Simulation summary

complex of WO$_{2}$(C$_{2}$H$_{5}$)Cl with Al(C$_{2}$H$_{5}$)$_{2}$Cl formed when WO$_{2}$Cl$_{2}$ and Al(C$_{2}$H$_{5}$)$_{3}$ exchange ligands in the gas phase, 2S+1 = 1; ωB97X-D3(BJ); tungsten–chlorine distance for the bond that the reaction cleaves: 2.68 Å; W–Cl Mayer BO (bond cleaved in the reaction): 0.45; aluminum–carbon distance for the bond that the reaction cleaves: 4.09 Å; Al–C Mayer BO (bond cleaved in the reaction): 0.00; r_W–C (bond formed during the reaction): 2.10 Å; Mayer bond order (MBO) of the W–C bond created during the reaction: 1.06
complex of WH$_{3}$Cl$_{3}$ with SiH$_{3}$Cl formed when WH$_{2}$Cl$_{4}$ and SiH$_{4}$ exchange ligands in the gas phase, 2S+1 = 1; ωB97X-V; tungsten–chlorine distance for the bond that the reaction cleaves: 3.86 Å; W–Cl Mayer BO (bond cleaved in the reaction): 0.05; silicon–hydrogen distance for the bond that the reaction cleaves: 3.22 Å; Si–H Mayer BO (bond cleaved in the reaction): 0.00; r_W–H (bond formed during the reaction): 1.66 Å; Mayer bond order (MBO) of the W–H bond created during the reaction: 0.90